{"formula": "β-gallium oxide", "case": "Mg_{Ga}–Sn_{Ga} pair, q = +1, S = 1/2, 6-fold and 6-fold coordinated Ga sites with mean O–Ga distances of 2.00 and 2.00 Å, approximate C1 symmetry", "xc": "HSE", "spin population summed over all Ga atoms [electrons]": -0.01, "spin population summed over all Mg atoms [electrons]": 0.00, "spin population summed over all O atoms [electrons]": 1.02, "spin population summed over all Sn atoms [electrons]": 0.00}
{"formula": "wurtzite gallium nitride", "case": "Pd_{Ga} defect, net charge +1, S = 1 spin state, roughly trigonal (C_3v)", "xc": "DD-PBE0 on HSE06 geometries", "spin population summed over all Ga atoms [electrons]": 0.05, "spin population summed over all N atoms [electrons]": 1.16, "spin population summed over all Pd atoms [electrons]": 0.80}